Simulation summary

1. Sc2NbRh5B2 in P4/mbm: r²SCAN reflectance at a wavelength of 450 nm 51 %, reflectance at a wavelength of 550 nm 51 %, reflectance at a wavelength of 633 nm 50 %, reflectance at a wavelength of 650 nm 50 %
2. CuTc2Zr3 in P4/mmm, #123: r²SCAN reflectance at a wavelength of 450 nm 55 %, reflectance at a wavelength of 550 nm 50 %, reflectance at a wavelength of 633 nm 48 %, reflectance at a wavelength of 650 nm 47 %
3. Fe4Rh in I4/m: r²SCAN reflectance at a wavelength of 450 nm 53 %, reflectance at a wavelength of 550 nm 55 %, reflectance at a wavelength of 633 nm 58 %, reflectance at a wavelength of 650 nm 58 %
4. Ga2PdRhLa in P4/nmm, #129: r²SCAN reflectance at a wavelength of 450 nm 48 %, reflectance at a wavelength of 550 nm 56 %, reflectance at a wavelength of 633 nm 59 %, reflectance at a wavelength of 650 nm 59 %